Calculated properties

Formula & Space group & System & Theory & Remark & Surface energy [J/m²] \\
\hline
CoNiCuAl (110) surface & F$\bar{4}$3m, cubic & 7.9-Å-thick slab & PBEsol & - & 2.25 \\
InAl$_2$NP$_2$ (100) surface & I$\bar{4}$m2, tetragonal & 3.7-Å-thick slab & HISS & doubtful: it includes the strain energy of another functional's geometry & 0.69 \\